Computed values

## wurtzite Al0.954La0.046N, 180° domain wall, (10-10) wall plane, IDB* zigzag wall, one random alloy configuration, 216-site supercell
r²SCAN+rVV10 results
mean Al bond length inside a domain: 1.899 angstrom
mean La bond length inside a domain: 2.297 angstrom
mean Al bond length at the domain wall: 1.894 angstrom
mean La bond length at the domain wall: 2.372 angstrom

## amorphous InGaZnO4 with a surface OH density of 6.9 nm⁻², C atom (in C3H9Si; bonded to 3 H and Si; one of 3 alike) of the adsorbed product of the step O-H* + SiMe3(NMe2) → O-SiMe3* + HNMe2, surface coverage 0.86 nm⁻²
r²SCAN on r²SCAN+rVV10 geometries results
remark: one small patch, and a learned potential made the glass; the surface is metastable, as it has a lower form; the product may have lower forms
ground-state partial charge on C from Bader analysis: -0.68 e
atoms-in-molecules (AIM) charge on C with the core vacancy present and its charge counted: -1.40 e
screening electrons gained by the adsorbate with the core hole (Bader count, which overstates charge transfer): 0.08
full span of initial-state C 1s XPS shifts within the set of like atoms (highest − lowest): 0.28 eV